DFT results

* Fe<sub>4</sub>O<sub>3</sub>F<sub>5</sub> (Cmcm), evaluated at temperature T = 300 K: r2SCAN+U lattice thermal conductivity (a) 5.8 W/(m K), lattice thermal conductivity (b) 8.2 W/(m K), lattice thermal conductivity (c) 6.5 W/(m K)